With the Bethe-Salpeter equation (on r2SCAN's bands), we obtain for GaCaCl3 [R-3] a binding energy of the lowest singlet exciton by the Bethe-Salpeter equation of 0.822 eV, a separation of the lowest singlet from the first that isn't dark of 122 meV and a height of the lowest singlet exciton above the lowest triplet of 1023.8 meV.
Calculations on ClO2 [P-1] with the Bethe-Salpeter equation (on r2SCAN's bands) yield a binding energy of the lowest singlet exciton by the Bethe-Salpeter equation of 0.440 eV, a height of the first bright exciton above the lowest singlet of 0.000 meV, a total oscillator strength of the first bright exciton of 3.65 per nm³, a best-polarised oscillator strength of the first bright exciton of 10.9 per nm³ and a height of the lowest singlet exciton above the lowest triplet of 1669.5 meV.
Calculations on Ca2NBr [R-3m] with the Bethe-Salpeter equation (on r2SCAN's bands) yield a binding energy of the lowest singlet exciton by the Bethe-Salpeter equation of 0.603 eV, a height of the first bright exciton above the lowest singlet of 64 meV, a total oscillator strength of the first bright exciton of 1.01 per nm³, a best-polarised oscillator strength of the first bright exciton of 1.5 per nm³ and a height of the lowest singlet exciton above the lowest triplet of 36.8 meV.
With the Bethe-Salpeter equation (on r2SCAN's bands), we obtain for CaSrNF [F-43m] (gap: G0W0) a binding energy of the lowest singlet exciton by the Bethe-Salpeter equation of 0.389 eV, a separation of the first bright exciton from the lowest singlet of 51 meV, a separation of the lowest singlet from the first that isn't dark of 51 meV, a total oscillator strength of the first bright exciton of 0.85 per nm³, a best-polarised oscillator strength of the first bright exciton of 0.9 per nm³ and a height of the lowest singlet exciton above the lowest triplet of 16.5 meV.
With the Bethe-Salpeter equation (on r2SCAN's bands), we obtain for Cs2KSbCl6 [Fm-3m] a binding energy of the lowest singlet exciton by the Bethe-Salpeter equation of 1.047 eV, a height of the first bright exciton above the lowest singlet of 0.000 meV, a total oscillator strength of the first bright exciton of 2.69 per nm³, a best-polarised oscillator strength of the first bright exciton of 2.7 per nm³ and a height of the lowest singlet exciton above the lowest triplet of 1071.3 meV.
Calculations on SbOCl [Pnma] with the Bethe-Salpeter equation (on r2SCAN's bands) yield a binding energy of the lowest singlet exciton by the Bethe-Salpeter equation of 0.501 eV and a height of the lowest singlet exciton above the lowest triplet of 359.1 meV.
With the Bethe-Salpeter equation (on r2SCAN's bands), we obtain for rhombohedral PbCsF3 a binding energy of the lowest singlet exciton by the Bethe-Salpeter equation of 0.645 eV, a height of the first bright exciton above the lowest singlet of 0.000 meV, a total oscillator strength of the first bright exciton of 1.71 per nm³ and a height of the lowest singlet exciton above the lowest triplet of 363.7 meV.
With the Bethe-Salpeter equation (on r2SCAN's bands), we obtain for ScOBr [Pmmn] a binding energy of the lowest singlet exciton by the Bethe-Salpeter equation of 0.730 eV, a height of the first bright exciton above the lowest singlet of 4 meV, a separation of the lowest singlet from the first that isn't dark of 4 meV, a total oscillator strength of the first bright exciton of 2.45 per nm³, a best-polarised oscillator strength of the first bright exciton of 7.3 per nm³ and a height of the lowest singlet exciton above the lowest triplet of 95.1 meV.